Computed values

PET-MAD-S 1.6 (machine-learned potential) run on GaIn3N3As in P3m1 finished: lowest Γ-point phonon frequency excluding acoustic modes (imaginary reported as negative) = 43.36 cm-1
r2SCAN-L run on PbMn2S6 in P-31m (remark: not the ground state) finished: net magnetization = 0.5 μ_B/atom
DFT (PBEsol) run on InAl2As3 in Cm, Cm configuration finished: E_onset (α = 10 μm⁻¹) = 2.218 eV, reflectance (589 nm) = 37.74 %, index of refraction at 589 nm = 4.160, k (589 nm) = 0.319, index of refraction at 193 nm = 1.026, k (193 nm) = 2.499
HSE06@PBE run on KHgS in C2/m finished: calculated minimum direct band gap = 1.852 eV